## orthorhombic BaSrPd2Si2Ge4 (Amm2, #38)
HSE12+SOC results
calculated E_g: 0.00 eV

## tetragonal Ta4AlGe (I422, #97)
PET-OMat-S (machine-learned potential) results
average volume per atom: 17.1 A^3/atom

## CoIrGe2 (Pmc21)
GGA-PBEsol results
remark: doubtful: the average over energy may be far from the value at the Fermi level itself, and can even change the other way
density of electronic states g(E) within roughly 0.2 eV on either side of the Fermi level: 0.477 states/eV per atom

## monoclinic Cd3HgSSe2Te (Cm, #8)
GGA-PBEsol results
VRH shear modulus G: 15.27 GPa
isotropic Young's modulus in the Voigt–Reuss–Hill (VRH) scheme: 41.64 GPa
highest zone-center phonon frequency of the computed cell: 264.4 cm^-1
enthalpy of mixing ΔH_mix from the I-42m end members Cd4SSe2Te and Hg4SSe2Te: 2.739 meV/atom
Poisson's ratio (Voigt–Reuss–Hill average): 0.363
polycrystalline longitudinal sound velocity: 3.394 km s⁻¹